Computed values

| formula | symmetry | case | measured | theory | remark | result |
|---|---|---|---|---|---|---|
| RhCrHf2(110) slab | P4/mmm | 4.5 Å film | - | HSE | - | work function Φ 3.9 eV |
| BaSrTe2 | R3m | neutral Sr vacancy, 28-atom cell, from the pure elements | - | r²SCAN | - | defect formation enthalpy ΔHf 6.5 eV |
| triclinic copper(II) tungstate | P-1 | - | band gap 2.25 eV | HSE | not the ground state; doubtful | theoretical width of the largest electronic gap close to EF 2.875 eV |
| Al4NiIr2Ru(110) slab | P4mm | 4.2 Å film | - | r2SCAN+rVV10 | - | density of states within about 0.2 eV of the Fermi energy 0.708 states/eV per atom |
| AlY2LaC | P2/m | Zr on the La site, 1 in 6 | - | GGA-PBEsol | - | ΔE_sub -0.7 eV |
| Cu2SiSe3 | Imm2 | (100) surface, 11.7 Å film | - | vdW-DF3-opt1 | - | valence band maximum below the vacuum level 5.2 eV |
| WTaS4 | R3m | neutral Ta antisite on the W site, 24-atom cell, from the pure elements | - | MACE-MPA-0 (machine-learned potential) | doubtful: it includes the strain energy of another functional's geometry | defect formation enthalpy ΔHf -0.8 eV |
| Cu2Ni2Ru(10-11) slab | R-3m | 6.6 Å film | - | r²SCAN | - | work function Φ 4.7 eV |
| ZrCoSi | Pnma | (100) surface, 9.6 Å film | - | HSE | - | theoretical band gap 0.0 eV |
| CuHoAs2 | P4/nmm | - | - | GGA-PBEsol | - | net magnetic moment μ 0.9 μ_B/atom |
| SrGaAlSe4 | P4/nbm | (100) surface, 7.7 Å film | - | HISS | - | electron affinity χ 3.3 eV |
| SrBa2Cl6(110) slab | Immm | 8.2 Å film | - | HISS | doubtful: it includes the strain energy of another functional's geometry | surface energy σ 0.2 J/m2 |
| Al3ZnBa(100) slab | I-4m2 | 6.7 Å film | - | GGA-PBEsol | - | surface energy σ 0.9 J/m2 |
| SnTiO3 | - | neutral Sn-on-Ti antisite in a sheet, 30-atom cell | - | r²SCAN | - | electron affinity χ 3.3 eV |
| TiB | Cmcm | (100) surface, 8.1 Å film | - | GGA-PBEsol | - | density of states within about 0.2 eV of the Fermi energy 0.587 states/eV per atom |
| Mo3Ti5N4 | Pmm2 | neutral Ti interstitial, 24-atom cell | - | GGA-PBEsol | - | density of states within about 0.4 eV of the Fermi energy 0.617 states/eV per atom |
| AgLa2As2S | C2/m | - | - | SevenNet-0 (machine-learned potential) | - | G_VRH 19.68 GPa; E_VRH 53.00 GPa; ω_max(Γ) of the simulation cell 251.4 cm^-1; Poisson's ratio νH in the Hill approximation 0.347; polycrystalline longitudinal sound velocity 3.715 km s⁻¹; aggregate shear-wave velocity VS 1.799 km s⁻¹ |
| AlCo2Mo | Fm-3m | neutral Al antisite on the Co site, 32-atom cell, from the pure elements | - | r²SCAN | doubtful: it includes the strain energy of another functional's geometry | defect formation enthalpy ΔHf 0.9 eV |
| Hg3Cd2STe4(010) slab | Cm | 6.8 Å film | - | PET-MAD-S 1.6 (machine-learned potential) | - | surface energy σ 0.2 J/m2 |
| chalcopyrite ZnGeP2 | I-42d | Mg substituting for Zn, 1 in 8 | - | r2SCAN+SOC | - | ΔE_sub -0.3 eV |
| Bi4V2O11 | P-1 | neutral V-on-Bi antisite (site 2 of 2), 34-atom cell, from the pure elements | - | r²SCAN | - | defect formation enthalpy ΔHf -2.3 eV |
| LaH2Cl | R-3m | sheet, 1 layer | - | r2SCAN+D4 | - | valence band maximum below the vacuum level 6.5 eV |
| AgRuLa2C | P4/mmm | - | - | GGA-PBEsol | - | density of states within about 0.4 eV of the Fermi energy 0.537 states/eV per atom |
| PdNbSi(010) slab | Pnma | 7.5 Å film | - | HSE | - | work function Φ 4.3 eV |